Computed values

We ran PBE0@PBE on an ultrathin sheet of BiBr₃ in No. 14 (1 layer) and found that its IP is 8.11 eV.